First-principles data

| crystal | space group | theory | result |
|---|---|---|---|
| orthorhombic SrZnIn2 | Cmcm | r²SCAN | Vzz(Sr) 0.86 ×10²¹ V/m²; electric field gradient asymmetry η at the strontium nucleus 0.27; modulus of the strontium nuclear quadrupole coupling e²Qq/h 6.38 MHz; Sr NQR frequency ν_NQR (highest line) 1.06 MHz; Vzz(Zn) -1.91 ×10²¹ V/m²; electric field gradient asymmetry η at the zinc nucleus 0.52 |
| tetragonal Cu9SbAs2S12 | I-42m | r²SCAN | Vzz(Sb) -0.16 ×10²¹ V/m²; electric field gradient asymmetry η at the antimony nucleus 0.00; modulus of the antimony nuclear quadrupole coupling e²Qq/h 2.15 MHz; Sb NQR frequency ν_NQR (highest line) 0.644 MHz; Vzz(As) 0.58 ×10²¹ V/m²; electric field gradient asymmetry η at the arsenic nucleus 0.58 |
| hexagonal Ti6CrSn2 | P-62m | r²SCAN | Vzz(Cr) 5.98 ×10²¹ V/m²; electric field gradient asymmetry η at the chromium nucleus 0.00; modulus of the chromium nuclear quadrupole coupling e²Qq/h 21.7 MHz; Cr NQR frequency ν_NQR (highest line) 10.8 MHz; Vzz(Sn) 20.1 ×10²¹ V/m²; electric field gradient asymmetry η at the tin nucleus 0.03 |
| tetragonal Rb2Li2TiS4 | P42/mcm | r2SCAN+rVV10 | Vzz(S) 1.19 ×10²¹ V/m²; electric field gradient asymmetry η at the sulfur nucleus 0.06; modulus of the sulfur nuclear quadrupole coupling e²Qq/h 2.00 MHz; S NQR frequency ν_NQR (highest line) 1.00 MHz |